Simulation summary

With DFT-LDA, we obtain for neutral antisite selenium on the sulfur sublattice in ordered AlSe₀.₅S₀.₅ (P6̄m2) (32-atom cell, μi = μi(pure element)) (remark: doubtful: it includes the strain energy of another functional's geometry) a defect formation energy of 0.4 eV.

With PET-OMat-S (machine-learned potential), we obtain for neutral antisite aluminum on the gallium sublattice (4-fold site) in Ga₂AlN₂As (P3m1) (24-atom cell, μi = μi(pure element)) a defect formation energy of -0.8 eV.

Calculations on a neutral selenium vacancy (site 3 of 3) in monoclinic Ga₂Se₃ (30-atom host supercell, Se-rich regime) with SevenNet-l3i5 (machine-learned potential) yield a defect formation energy of 2.4 eV.

With GGA-PBEsol, we obtain for neutral antisite hafnium on the zirconium sublattice (site 1 of 3) in HfZr₃C₃N (R3m) (32-atom cell, μi = μi(pure element)) a defect formation energy of -0.2 eV.

Calculations on a neutral molybdenum vacancy in TaMoSe₄ (P6̄m2) (24-atom cell, μi = μi(pure element)) with PBE+D3(BJ) yield a defect formation energy of 5.1 eV.

Calculations on a neutral P interstitial in CuAu-ordered Ga2PAs (P-4m2) (32-atom cell, from the pure elements) with PET-OMat-S (machine-learned potential) yield a defect formation energy of 2.9 eV.

Calculations on a neutral copper interstitial defect in MgCdSn₂O₆ (R3) (40-atom cell, μi = μi(pure element)) with DFT-LDA (remark: doubtful: it includes the strain energy of another functional's geometry) yield a defect formation energy of 2.9 eV.

Calculations on neutral antisite sulfur on the selenium sublattice (next to 2 Ge and 1 Sn) in SnGeSSe (Pm) (32-atom cell, μi = μi(pure element)) with r2SCAN+rVV10 yield a defect formation energy of -0.2 eV.

With r²SCAN, we obtain for a neutral copper interstitial defect in Mg₂Si (Fm3̄m) (24-atom host supercell, Si-rich regime) a defect formation energy of 1.1 eV.

Calculations on a neutral palladium vacancy in LaPd₃Se₄ (Pm3̄n) (32-atom cell, μi = μi(pure element)) with MACE-MPA-0 (machine-learned potential) yield a defect formation energy of 0.7 eV.

With PET-OMat-S (machine-learned potential), we obtain for neutral antisite cobalt on the antimony sublattice in CoSb₃ skutterudite (32-atom host supercell, Co-rich regime) a defect formation energy of 2.5 eV.

With rev-vdW-DF2, we obtain for a neutral Ta vacancy (site 2 of 2) in Ta2WReS8 (Pmm2) (24-atom cell, from the pure elements) a defect formation energy of 7.2 eV.